Simulation summary

With r²SCAN, we obtain for tetragonal Al2CuIr2CoTi2 (space group P-4m2) a number of 3d electrons per titanium atom in filled states of 2.9, a normalized first moment of the occupied Ti 3d projected density of states about E_F of -2.72 eV, a number of 3d electrons per cobalt atom in filled states of 7.8, a normalized first moment of the occupied Co 3d projected density of states about E_F of -2.40 eV, a number of 5d electrons per iridium atom in filled states of 8.1 and a normalized first moment of the occupied Ir 5d projected density of states about E_F of -3.59 eV.

With r2SCAN+rVV10, we obtain for CsSCN (space group Pnma) a number of 5p electrons per cesium atom in filled states of 6.0, a Cs 5p-band center vs. VBM (occupied states) of -6.91 eV, a number of 2p electrons per carbon atom in filled states of 2.2, a C 2p-band center vs. VBM (occupied states) of -3.63 eV, a number of 2p electrons per nitrogen atom in filled states of 3.7 and a N 2p-band center vs. VBM (occupied states) of -2.78 eV.

With r2SCAN+rVV10, we obtain for trigonal Sn2Bi2Te2S3 (space group P-3m1) a number of 6s electrons per bismuth atom in filled states of 2.0, a Bi 6s-band center vs. VBM (occupied states) of -10.97 eV, a number of 6p electrons per bismuth atom in filled states of 2.5, a number of 5s electrons per tin atom in filled states of 1.9, a Sn 5s-band center vs. VBM (occupied states) of -5.85 eV and a number of 5p electrons per tin atom in filled states of 1.6.

With r2SCAN+rVV10, we obtain for BaSrAg2As2 (space group P-3m1) a number of 4p electrons per arsenic atom in filled states of 4.6 and an As 4p-band center vs. VBM (occupied states) of -2.58 eV.